Calculated properties

Within r2SCAN+rVV10//rev-vdW-DF2, the reaction Ru(CH2CHCH2)2(cod)* → Ru(CH2CHCH2)(CH2CCH2)(cod)* + H* on Ru(0001) precovered with 1.9 CH2CHCH2 per nm² (1.59 nm² cell, cod: 1,5-cyclooctadiene) (remark: the same calculation in rev-vdW-DF2 missed its lab check on clean surfaces' barriers; it binds differently on the clean surface) is found to have a change in transition-state energy from the clean surface, with both energies relative to the gas of 0.68 eV.

the second transition state in the aqueous cleavage of the Si-Si bond of SiF-Si at a corner of a ten-atom cage cut from silicon and capped with H, as on a (111) face (a cluster model of silicon) by F⁻ with NH4⁺ (3 further explicit waters, etchant at 1 mol/L, its parts already together, associative path; at this point: Si-O forms and Si-Si breaks) was studied in B3LYP-D4/C-PCM, where its internuclear distance of the scissile Si–Si bond to the leaving group equals 4.525 Å, its imaginary frequency magnitude equals 72 1/cm, its length of the partially formed Si-O bond equals 3.205 Å and its angle between the forming bond and the leaving-group bond equals 47 °.

Within r2SCAN on HSE06 geometries, a complex of Hf replacing Al and C replacing Al in α-Al2O3 in R-3c (charge +1, spin 1/2, about C3 symmetry, nucleus: O with 4 Al at 1.84 to 2.00 Å, 3.86 Å from the atom with the most spin, mean of 3 alike) (remark: this charge is never the stable one; in a test radical the isotropic part was over 25% off the all-electron value) is found to have an isotropic hyperfine interaction with the oxygen-17 nucleus of -6.96 MHz and an A_dip(¹⁷O) (A∥ = A_iso + 2A_dip) of -0.83 MHz.

Within PBEsol ΔSCF on r2SCAN+rVV10 geometries, a Ru atom (in HORu; bonded to O, and to O of the surface) of the adsorbed product of the step O-Ru(C5H5)* + H2O + H2O → O-Ru(OH)* + CpH + H2O (earlier: RuCp2 binds at O-H and loses Cp as CpH) on OH-terminated α-cristobalite SiO2(101) bearing 4.9 single Si–OH groups per square nanometer (surface coverage 0.61 nm⁻²) (remark: not checked against measurements; the product may have lower forms; less sure, as electrons probably drifted into a level that the hole pulls down; about the mean of a spin-split line; functionals disagree widely; less sure for a transition metal in a compound) is found to have a core-level Ru 3d5/2 binding-energy shift (relative to Ru bonded to 10 C in gaseous RuCp2) of 2.05 eV.

An O atom (bonded to 1 In and 2 Ga at 1.83 to 2.16 Å) in amorphous In-Ga-O with In:Ga = 1:2 (defect-free quenched configuration #8) was studied in HSE06 on r2SCAN geometries (remark: such values missed their lab check; a learned potential made the glass), where its nuclear quadrupole coupling constant C_Q of ¹⁷O equals 5.25 MHz.

An H atom (of a hydroxyl; nearest O at 0.981 and 1.89 Å; its O has Ga at 2.03 Å (which has 4 O), Ga at 2.10 Å (5 O), Zn at 2.36 Å (5 O)) at interstitial H (charge +1; as a hydroxyl; nearest metals Ga at 2.4 Å, Ga at 2.4 Å, Ga at 2.5 Å, Ga at 2.9 Å and Zn at 3.1 Å) in amorphous Ga-Zn-O with Ga:Zn = 5:1 was studied in LAK on r2SCAN geometries (remark: such values missed their lab check, which had only other elements; a learned potential made the glass), where its NQCC C_Q for ²H equals 0.246 MHz and its EFG tensor asymmetry equals 0.12.

SiI3(ads) on the mixed Ni–Si termination of NiSi(010) (unit cell edges b < a < c) was studied in RPBE//rev-vdW-DF2 (remark: the same calculation in rev-vdW-DF2 missed its lab check; an adsorbate has partly split; some starts fell apart, so it may be short-lived), where its formation energy taking HI(g), SiH4(g) and H2(g) as reference states equals -2.22 eV.

an additional F atom in a-Ta50Si20N30 (in one cell, at the highest saddle of the easiest endless path, with nearby atoms Ta 2.11, Ta 2.17, N 2.31, N 2.37, Ta 2.40, Ta 2.48, Ta 2.65 Å away, without zero-point energy) was studied in RPBE on rescaled r2SCAN geometries (remark: not checked against measurements; the glass itself settled at a site, which makes this unsure; a most stable site has a host atom moved to another place, and a lower one may have been missed; for H in metallic glasses such barriers are mostly above the measured ones; a learned potential made the glass), where its diffusion barrier equals 1.96 eV.

Within DFT (r2SCAN), monoclinic (P21/c) Hf0.5Zr0.5O2 with Al on 6.25% of the cation sites and H on 3.12% of the anion sites (stress-free, one quasi-random Hf15Zr15Al2O62H2 cell) (remark: not checked against measurements) is found to have a pseudocubic short-axis length of 5.137 Å, a b_pc (a_pc ≤ b_pc ≤ c_pc) of 5.161 Å and a largest pseudocubic lattice parameter of 5.298 Å.

Within DFT (r2SCAN), a complex of Y replacing Hf and Sn replacing Hf in m-HfO2 (in the q = -1 charge state) (remark: such values missed their lab check) is found to have a ΔE_B(O 1s) w.r.t. perfect bulk (initial-state approx., 1 atom, 3.1 Å from defect center) of -0.49 eV, an initial-state O 1s BE shift vs. pristine bulk (one atom at 3.2 Å from the defect center, lower-valued of 2 distinct environments there) of -0.69 eV, an O 1s BE shift vs. defect-free bulk in the initial-state approximation (single atom 3.2 Å from the defect centre, higher-valued of 2 environments at this distance) of -0.06 eV, a ΔE_B(O 1s) w.r.t. perfect bulk (initial-state approx., 1 atom, 3.6 Å from defect center) of 0.11 eV, a ΔE_B(O 1s) w.r.t. perfect bulk (initial-state approx., 1 atom, 3.9 Å from defect center) of -0.40 eV and a ΔE_B(O 1s) w.r.t. perfect bulk (initial-state approx., 1 atom, 4.0 Å from defect center) of 0.07 eV.

Within r2SCAN+rVV10, the band of the Ga-O stretch of O bonded to Ga and Si (one mode per cell) at the reacting site before the step O-H* + O-SiH2(NEt2)* → (O)2SiH2* + HNEt2 (earlier: SiH2(NEt2)2 binds at O-H and loses NEt2 as HNEt2) on amorphous InGaZnO4 slab bearing 6.9 OH per square nanometer of surface (in-plane cell area of 1.2 nm²) (remark: such values missed their lab check in r2SCAN+rVV10; one small patch, and a learned potential made the glass) is found to have a ν̃_harm of 591 1/cm.

Within transition-state theory on RPBE with r2SCAN+rVV10's prefactor, an isolated Sb atom adsorbed at the B-type ledge of Ag(111) (triangular microfacet geometry) (remark: the same calculation in r2SCAN+rVV10 missed its lab check on barriers; the prefactor is assumed, and may be tenfold off; only a scale, as the barrier is under 3 kT) is found to have an exchange rate per path for step descent at 25 °C of 3.5e+11 s⁻¹, an exchange rate per path for step descent at 100 °C of 4.9e+11 s⁻¹, an exchange rate per path for step descent at 250 °C of 7.1e+11 s⁻¹ and an exchange rate per path for step descent at 400 °C of 8.7e+11 s⁻¹.

One H2 molecule in In2O3 glass (lowest-energy site in one cell, centered 2.14 Å from the nearest atom of the pristine glass, shortest contact H–O 1.98 Å) was studied in r2SCAN on r2SCAN+rVV10 geometries (remark: not checked against measurements; a learned potential made the glass; for the intact gas, which may also react with the glass), where its solution energy (relative to the free gas, negative if bound) equals 0.72 eV.

Within RPBE//rev-vdW-DF2, Rh(cyclo[CCH2CH2CHCHCH2CH2CH])* → Rh* + cyclo[CCH2CH2CHCHCH2CH2CH]* on the Rh(211) surface bearing 15.0 O per nm² (in-plane cell area 1.07 nm²) (remark: the surface itself rearranges; the layer rearranges into a higher form than its reference, and a lower one may exist; the search may have missed a lower arrangement of the layer; a lower path may have been missed; only an estimate, as no saddle converged) is found to have a reverse activation barrier from the separately adsorbed products of 1.20 eV.

GeCl4 + HN(CH3)2 → GeCl3N(CH3)2 + HCl (gas-phase protonolysis) was studied in transition-state theory with Eckart tunneling on r2SCAN-D4//ωB97X-D3(BJ) (remark: the same calculation in ωB97M-V missed its lab check on rates), where its log₁₀[k_∞(100 °C)/(cm³ molec⁻¹ s⁻¹)] equals -17.4, its log₁₀[k_∞(200 °C)/(cm³ molec⁻¹ s⁻¹)] equals -16.8, its log₁₀[k_∞(300 °C)/(cm³ molec⁻¹ s⁻¹)] equals -16.4 and its log₁₀[k_∞(400 °C)/(cm³ molec⁻¹ s⁻¹)] equals -16.2.

Within DFT-PBEsol, the band of the twist of NH2 bonded to Hf and Si (mixed with the wag of NH2 bonded to Hf and Si; 2 modes per cell) at the reacting site after the step N-H* + HfCl4 → N-HfCl3* + HCl on β-Si3N4(0001) with 6.0 NH2 and 6.0 NH per nm² (1.5 nm² cell) (remark: not checked against measurements; the product may have lower forms) is found to have an infrared intensity I_⊥ (per cell, field perpendicular to the surface plane) of 28 km/mol.

Within harmonic transition-state theory on r2SCAN+rVV10//rev-vdW-DF2, TaI5* → TaI4* + I* on Al-terminated Al3Ta(110) with 17.2 Al/nm² preadsorbed (in-plane cell area 1.4 nm²) (remark: the same calculation in rev-vdW-DF2 missed its lab check on clean surfaces' barriers; the surface itself rearranges; may be too fast, as any rise to the separated fragments isn't counted) is found to have a log₁₀ of the forward rate constant k_f (s⁻¹) at 200 °C of 12.6, a log₁₀ of the forward rate constant k_f (s⁻¹) at 300 °C of 12.6 and a log₁₀ of the forward rate constant k_f (s⁻¹) at 400 °C of 12.5.

Within PBEsol on HSE06 geometries, a complex of vanadium replacing Si and P replacing C in 4H-SiC in P6_3mc (4H polytype, charge 0, spin 1, on the quasi-cubic site of C and the quasi-cubic site of Si, about C3v symmetry, nucleus: Si with 4 C at 1.84 to 1.93 Å, 2.69 Å from the atom with the most spin, mean of 3 alike) is found to have a Voronoi atomic spin population ρ of 0.028 electrons.

A complex of Si replacing B and O replacing N in h-BN in P6_3/mmc (at the measured lattice, charge +1, spin 1/2, about Cs symmetry, nucleus: B with 3 N at 1.42 to 1.47 Å, 2.65 Å from the atom with the most spin, mean of 2 alike) was studied in hybrid DFT (HSE06), where its ¹¹B quadrupolar coupling constant C_Q equals 3.69 MHz, its asymmetry parameter of the electric-field-gradient (EFG) tensor equals 0.16, its Voronoi atomic spin population ρ equals 0.006 electrons and its local p-channel spin population (PAW-sphere projection) equals 0.002 electrons.

OH⁻-mediated Sn–O bond scission in the SnO2 model cluster Sn(OH)3-OSn(OH)3 in water (hydrolysis in 1 M etchant with 6 extra explicit solvent waters) was studied in ωB97M-V/SMD//B3LYP-D4 (remark: this method missed its lab check; the metal has fewer neighbors than in many solids, so may react far more easily than its film; the metal may hold too few waters; ωB97M-V's barriers on metals are below measured ones; forms with a further bridge, which can be much lower, were left out), where its gas-phase electronic contribution to the activation free energy at 25 °C equals 57.0 kJ mol⁻¹, its solvation contribution to the Gibbs free energy of activation (implicit solvent, 25 °C) equals -6.6 kJ mol⁻¹, its ΔZPE‡ at 25 °C equals -9.7 kJ mol⁻¹, its thermal enthalpy part of the Gibbs energy barrier at 25 °C equals 2.1 kJ mol⁻¹ and its −TΔS contribution to ΔG‡ at 25 °C equals -6.2 kJ mol⁻¹.

As replacing Al in Ga3AlP4 in P-43m (alloy with ordered site occupancies, growth conditions best suited to forming the defect, μ_As − μ_As(elemental) = 0 eV, μ_Al − μ_Al(elemental) = -1.49 eV) was studied in r2SCAN with HSE06 band edges (remark: the defect may not keep this charge in a larger cell; not checked against measurements), where its E_form at the VBM (q = -2) equals 6.77 eV.

Within LAK ΔSCF on r2SCAN geometries, an O atom (neighbours Ga at 1.81 Å (which has 4 O), Ga at 1.85 Å (4 O), In at 2.31 Å (3 O); 3.57 Å from the defect) at an O vacancy holding one H (charge -1; as H on metal; the missing O was bonded to 1 In, 1 Ga and 1 Zn; nearest metals In at 1.6 Å, Zn at 1.9 Å, Ga at 2.1 Å, Ga at 3.1 Å and Ga at 3.3 Å) in a-InGaZnO (In:Ga:Zn = 1:2:1) (remark: not checked against measurements; a learned potential made the glass; it may ionize in a larger cell; metals trap two of the electrons, and in HSE06 such forms are almost never as stable as charge +1; includes a lasting rearrangement of the glass; without the cell's charged background, about 0.2 eV higher per unit of positive charge) is found to have a core-electron binding energy shift ΔCEBE of O 1s from the O mean in the defect-free film of -0.34 eV.

An O atom (neighbours Zn at 1.84 Å (which has 3 O), Zn at 1.96 Å (4 O), Zn at 1.96 Å (4 O), Zn at 2.21 Å (5 O)) in amorphous In-Zn oxide (In:Zn = 1:5) (defect-free, quenched sample 6, 1 eV broadening, energy scale calibrated to ZnO's measured peak) was studied in r2SCAN with half a core hole (remark: not checked against measurements; a learned potential made the glass), where its peak absorption cross section at the oxygen K edge (1st peak out of 2) equals 1.07 Mb and its σ_peak (O K-edge, 2nd of 2 peaks) equals 0.70 Mb.

A complex of a Ga-site vacancy and Sc replacing Ga in GaN (charge -2, spin 1/2, about C1 symmetry, nucleus: N with 4 Ga at 1.95 to 1.96 Å, 2.97 Å from the atom with the most spin, the lower in isotropic coupling's size of 2 such) was studied in hybrid DFT (HSE06), where its a_iso(¹⁴N) equals 4.76 MHz, its dipolar hyperfine coupling T of ¹⁴N (A∥ = A_iso + 2T) equals 2.09 MHz, its e²Qq/h (¹⁴N) equals 0.05 MHz, its Voronoi atomic spin population ρ equals 0.036 electrons, its spin-up minus spin-down s occupation in the atom's PAW sphere equals 0.002 electrons and its local p-channel spin population (PAW-sphere projection) equals 0.026 electrons.

C substituting for As at the Al core of a 30° Shockley partial in AlAs in F-43m (Burgers vector 1/6⟨112⟩, line along ⟨110⟩, glide plane (111), core structure: glide set, with its core atoms paired along the line, one defect per 16.1 Å of line) was studied in DFT (r2SCAN), where its shortest interatomic distance to C at the core in charge state +1 equals 1.93 Å, its net atomic charge of C at the dislocation core from Löwdin population analysis, charge state +1 equals -1.07 e, its lowest-energy site to core center distance (q = +1) equals 3.0 Å and its Voronoi excess volume, before segregation, of its most favourable core site at charge +1 equals -0.2 %.

P-4m2 GaAlAs2 with 6.8×10²⁰ Si atoms/cm³ occupying 3.12% of the As positions (ordered alloy, neutral dopants in a periodic supercell, undoped r2SCAN lattice parameters, without SOC) was studied in DFT (r2SCAN) (remark: the same calculation in HSE06 missed its lab check), where its increase in the optical absorption threshold energy equals 0.210 eV, its hole optical effective mass equals 0.505 mₑ and its unscreened plasma energy ħω_p equals 1.37 eV.

An O atom (bonded to 3 In and 1 Zn; 3.46 Å from the defect) at an O vacancy (charge 0; the missing O was bonded to 4 In; nearest metals In at 1.8 Å, In at 2.0 Å, In at 2.4 Å, In at 2.7 Å and In at 3.9 Å) in a-InGaZnO (In:Ga:Zn = 10:1:1) was studied in LAK on r2SCAN geometries (remark: such values missed their lab check; a learned potential made the glass), where its nuclear quadrupole coupling constant C_Q of ¹⁷O equals 4.51 MHz.

Within r2SCAN-D4//ωB97X-D3(BJ), the exchange reaction Co(CH2CHCH2)(CO)3(g) + BCl3(g) → CoCl(CO)3(g) + BCl2CH2CHCH2(g) (remark: not checked against measurements) is found to have a 298 K reaction enthalpy of 58.4 kJ mol⁻¹.

Within r2SCAN+rVV10 on rev-vdW-DF2 geometries, an ordered monolayer of the carboxylic acid C13H10O2 (R-COOH → RCOO* + H*, R = biphenyl-4-yl, H* on a surface anion) on bare (10-10) surface of AlN (Γ = 2.59 molecules nm⁻², 2/cell) (remark: this kind of calculation missed its lab check; such changes were mostly too negative) is found to have a ΔΦ (vacuum level shift, no band bending) of -1.48 eV.

Within r2SCAN+rVV10, the reaction Si-O + H2 → Si-H + H-O of one molecule with one Si-O bond in Si4O5N2 glass (at one 1.69 Å bond picked for a low transition state, with the attacked Si bonded to 3 N and 1 O, and the leaving O to 2 Si at an angle of 94° to the bond, with the molecule beside it, before it reacts) (remark: a learned potential made the glass) is found to have a leaving-group distance d(Si–O_lg) at the attacked Si of 1.69 Å, a distance between the attacked Si and the attacking H of the molecule of 3.26 Å, a H–H separation between the attacking and transferring atoms of the molecule of 0.75 Å and a distance between the leaving O and the transferred H of 3.70 Å.

An H atom (neighbours Ga at 1.66 Å (which has 3 O), Ga at 1.84 Å (4 O); nearest O at 2.69 and 2.72 Å) at an O vacancy holding one H (charge 0; as H on metal; the missing O was bonded to 1 In and 2 Ga; nearest metals Ga at 1.7 Å, Ga at 2.1 Å, In at 3.0 Å, Ga at 3.2 Å and Ga at 3.3 Å) in a-InGaZnO (In:Ga:Zn = 1:4:1) was studied in HSE06 on r2SCAN geometries (remark: a learned potential made the glass; it may ionize in a larger cell; this form is never the stable one in HSE06), where its s-like net spin within the atom's PAW radius equals 0.002 electrons.

Within hybrid DFT (HSE06), Fe replacing Ti in rutile TiO2 in P4_2/mnm (total magnetic moment 5 μB for q = -1 and 4 μB for q = -2) (remark: depends on the cell's size; such energies were too low in their lab check) is found to have an optical ionization energy (vertical) for electron detrapping from charge -2 of 1.70 eV.